compound & space group & system & method & ionization energy [eV] \\
\hline
InGaNAs & P3m1 & (11-20) surface, 5.6 Å film & r2SCAN & 5.3 \\
monoclinic lanthanum yttrium sulfide (LaYS$_{3}$) & P2$_{1}$/m, no. 11 & (001) surface plane, 15.6 Å thick film & r2SCAN & 6.0 \\
rhombohedral KMg$_{2}$Cd$_{2}$As$_{3}$(11$\bar{2}$0) surface & R$\bar{3}$m, no. 166 & 8.8 Å thick film & SOGGA & 4.4 \\
Li4BaAs2 & R-3m & (11-20) surface, 11.1 Å film & LAK & 3.8 \\